Computed values

hybrid DFT (HSE06) run on Bi2Te3, sheet finished: ionization energy = 5.82 eV
DFT (LDA) run on germanium diiodide, sheet finished: ionization energy = 6.23 eV
DFT (r2SCAN) run on Pb2SSe, sheet (remark: doubtful) finished: ionization energy = 4.63 eV
hybrid DFT (HSE06) run on CrPS4, sheet finished: ionization energy = 6.69 eV
hybrid DFT (HSE06) run on GeSb2Se4, sheet (remark: doubtful) finished: ionization energy = 5.81 eV
hybrid DFT (HSE06) run on platinum disulfide, sheet finished: ionization energy = 7.07 eV
RPBE+D3 run on AlBAs2, sheet finished: ionization energy = 5.03 eV
DFT (r2SCAN) run on SnTe, sheet finished: ionization energy = 4.27 eV
DFT-PBE run on Mg2SiSe6S, sheet (remark: doubtful) finished: ionization energy = 6.02 eV
AM05 run on AsSbSTe2, sheet, ε_biax = -1.5% in plane (remark: doubtful) finished: ionization energy = 5.59 eV
DFT-PBEsol run on SnGeSSe, sheet finished: ionization energy = 4.62 eV
DFT (r2SCAN) run on hafnium diselenide, sheet finished: ionization energy = 5.94 eV
DFT-PBE run on Bi4SSe5, sheet finished: ionization energy = 5.98 eV
RPBE run on tin monoxide, sheet, +2.4% in-plane uniaxial strain perpendicular to the shortest lattice vector, other dimensions fixed finished: ionization energy = 5.10 eV
DFT-PBE run on ZrHf2S6, sheet, ε_biax = +2% in plane finished: ionization energy = 6.47 eV
DFT-PBE run on PtZrS4, sheet, +1.6% uniaxial strain along the shortest lattice vector finished: ionization energy = 6.08 eV